First-principles data

Task: estimate the r²SCAN result for the (111) surface of Sc2CrH6 in Fm-3m (3.7 Å film).
Answer: ionization energy 3.11 eV

Q: What does GGA-PBEsol give for a substitutional Sn impurity at the Al site in Ag4Zn2Al in Cmmm, no. 65 (sublattice concentration 1/4)?
A: The density of states within about 0.4 eV of the Fermi level is 0.279 states/eV per atom.